Calculated properties

According to r²SCAN+rVV10, amorphous In75Ga25 oxide (remark: a learned potential made the glass) has a material density of 6.51 g/cc.
At the r²SCAN+rVV10 level, amorphous Hf43Ti31Zr26 oxide (remark: a learned potential made the glass) shows a material density of 6.850 g/cc, an elastic modulus (E) of 135.270 GPa, a ⟨CN_cation⟩ of 6.227, a bond length (mean) of 2.067 Å and a formation energy of -3.584 eV per atom.
According to r2SCAN, amorphous Fe65Zr5B17P13 (at.%) (remark: a learned potential made the glass) has a material density of 6.93 g/cc.
According to r²SCAN+rVV10, amorphous B2O3–La2O3–SiO2–TiO2 (54.4 mol% B2O3, 21.1 mol% La2O3, 12.3 mol% SiO2, 12.3 mol% TiO2) (remark: a learned potential made the glass) has a material density of 3.659 g/cc, an elastic modulus (E) of 60.665 GPa, a ⟨CN_cation⟩ of 4.506, a bond length (mean) of 1.931 Å and a formation energy of -2.968 eV per atom.
At the r²SCAN+rVV10 level, amorphous Hf53Mg47 oxide (remark: a learned potential made the glass) shows a material density of 7.27 g/cc.
At the r²SCAN+rVV10 level, amorphous As50Te16Se34 (at.%) (remark: a learned potential made the glass) shows a material density of 4.764 g/cc, an elastic modulus (E) of 17.129 GPa, an average coordination number of 2.510, a bond length (mean) of 2.498 Å and a formation energy of 0.028 eV per atom.
According to r²SCAN+rVV10, amorphous Al2O3–HfO2 (44.9 mol% Al2O3, 55.1 mol% HfO2) (remark: a learned potential made the glass) has a material density of 6.064 g/cc, an elastic modulus (E) of 160.086 GPa, a ⟨CN_cation⟩ of 5.288, a bond length (mean) of 1.945 Å and a formation energy of -3.427 eV per atom.
According to r²SCAN+rVV10, amorphous TiO2–ZrO2–Ta2O5–Al2O3 (44.2 mol% TiO2, 33.1 mol% ZrO2, 14.7 mol% Ta2O5, 8 mol% Al2O3) (remark: a learned potential made the glass) has a material density of 5.430 g/cc, an elastic modulus (E) of 117.526 GPa, a ⟨CN_cation⟩ of 5.745, a bond length (mean) of 1.993 Å and a formation energy of -3.308 eV per atom.
At the r2SCAN level, amorphous Fe63Zr15B22 (at.%) (remark: a learned potential made the glass) shows a material density of 7.10 g/cc.
At the r2SCAN level, amorphous Co71Nb13B16 (at.%) (remark: a learned potential made the glass) shows a material density of 8.52 g/cc.
At the r²SCAN+rVV10 level, amorphous ZnO-SnO2 (molar ratio 60:40) (remark: a learned potential made the glass) shows a material density of 6.18 g/cc.
At the r²SCAN+rVV10 level, amorphous Ta2O5–ZrO2 (58.7 mol% Ta2O5, 41.3 mol% ZrO2) (remark: a learned potential made the glass) shows a material density of 7.27 g/cc.
At the r²SCAN+rVV10 level, amorphous HfO2–Ta2O5–ZrO2 (66.7 mol% HfO2, 17 mol% Ta2O5, 16.4 mol% ZrO2) (remark: a learned potential made the glass) shows a material density of 8.27 g/cc.
At the r²SCAN+rVV10 level, amorphous SiO2–Al2O3–Y2O3 (64.9 mol% SiO2, 21.6 mol% Al2O3, 13.5 mol% Y2O3) (remark: a learned potential made the glass) shows a material density of 3.14 g/cc.
According to r²SCAN+rVV10, amorphous Si0.56Ca0.35Al0.09O1.27N0.22 (remark: a learned potential made the glass) has a material density of 2.789 g/cc, an elastic modulus (E) of 88.036 GPa, a ⟨CN_cation⟩ of 4.732, a bond length (mean) of 2.007 Å and a formation energy of -2.865 eV per atom.
According to r²SCAN+rVV10, amorphous In61Ga39 oxide (remark: a learned potential made the glass) has a material density of 6.34 g/cc.